Computed values

Task: estimate the ωB97X-D3(BJ) result for the addition MoOCl₃(g) + SiH₄(g) → MoH(SiH₃O)Cl₃(g).
Answer: Hirshfeld charge q_Mo in reactant 1 0.76 e, separation between the Si and H atoms of the second reactant's reacting bond 1.48 Å, Si-H Mayer BO (reacting bond, reactant 2) 0.96 and Hirshfeld charge of the silicon atom in the second reactant 0.29 e

Q: What does r2SCAN-D4//ωB97X-D3(BJ) give for dissociative electron ionisation of an isolated ReO₂F₃ molecule into ReOF₃⁺, atomic oxygen and 2 outgoing electrons (remark: not checked against measurements)?
A: The 0 K thermochemical limit for the reaction is 15.61 eV.

Task: estimate the r2SCAN meta-GGA result for the fluorine interstitial in zircon-type hafnium silicate.
Answer: d_NN(F–Si) at q = +1 1.63 Å and d_NN(F–O) at q = 0 1.90 Å

Q: What does rev-vdW-DF2 give for RuO(hexafluoroacetylacetonate) adsorbed on Ru(0001) (hfac: hexafluoroacetylacetonate)?
A: The adsorbate net charge from Bader charge analysis is -1.63 e, the ΔΦ_ads at an area of 1.59 nm² per adsorbate is 0.11 eV and the highest adsorbate normal-mode frequency (harmonic approximation) is 2993 1/cm.

Q: What does CCSD(T)//PBE0-D3(BJ) give for the gas-phase reaction SiF3(NiPr2) → SiF3(NHiPr) + propene (remark: not checked against measurements)?
A: The enthalpy of reaction at 298 K is 62.1 kJ mol⁻¹.

Q: What does CCSD(T)//ωB97X-D3(BJ) give for dissociative electron ionisation of an isolated RuCl₃Br molecule into RuCl₃⁺, atomic bromine and 2 outgoing electrons (remark: not checked against measurements; some of this molecule's thresholds have a large triples correction; a ground state's spin is unsure)?
A: The 0 K thermochemical limit for the reaction is 11.45 eV.

Task: estimate the HSE06 hybrid DFT result for a substitutional zinc atom paired with the lithium interstitial in c-silicon (spin magnetic moments of 1 and 0 μB in charge states 0 and -1, respectively) (remark: such energies were too low in their lab check).
Answer: vertical emission energy for radiative electron capture at charge state 0 0.76 eV and vertical valence-band-to-defect transition energy, initial charge 0 0.38 eV

Task: estimate the PBE0-D3(BJ)//ωB97X-D3(BJ) result for the gas-phase dissociative ionization e⁻ + Rh(allyl)(CO)2 → Rh(allyl)(CO)⁺ + CO + 2 e⁻ (remark: not checked against measurements).
Answer: 0 K thermochemical limit for the reaction 9.40 eV

Q: What does r2SCAN+rVV10 give for a supported Re_2 cluster on a single layer of WSe₂ (lowest in energy among the heaped or upright isomers)?
A: The shortest intracluster Re–Re distance is 2.15 Å, the closest contact with a surface Se atom is 2.45 Å, the overall charge state of the cluster from Bader charge analysis is 0.34 e, the m_s of the cluster (Hirshfeld, net) is 2.1 μ_B and the E_adh, frozen free-cluster reference (positive = bound) is 2.27 eV.

Q: What does ωB97M-V//ωB97X-D3(BJ) give for gas-phase ligand exchange between TaI₅ and BH₃ to form TaHI₄ and BH₂I (remark: not checked against measurements)?
A: The ΔH_rxn at 298 K is 15.9 kJ mol⁻¹, the Gibbs free energy of reaction at 100 °C and 1 bar is 4.3 kJ mol⁻¹, the Gibbs free energy of reaction at 200 °C and 1 bar is 0.9 kJ mol⁻¹, the Gibbs free energy of reaction at 300 °C and 1 bar is -2.6 kJ mol⁻¹ and the Gibbs free energy of reaction at 400 °C and 1 bar is -6.2 kJ mol⁻¹.

Q: What does B2GP-PLYP-D3(BJ)//ωB97X-D3(BJ) give for gaseous Rh(cod) (name: (1,5-cyclooctadiene)rhodium) (remark: not checked against measurements; a ground state's spin is unsure)?
A: The AEA is 0.30 eV and the VDE (anion) is 0.58 eV.

Q: What does HSE06 hybrid DFT give for a near-interface N dangling bond back-bonded to two Si for Si₃N₄ on Si(001) (distance from interface 1 into the amorphous Si₃N₄: 4.4 Å) (remark: one site in one model; one charge is only metastable; this method missed its lab check)?
A: The (+1/0) charge transition level above the Si VBM is -1.19 eV.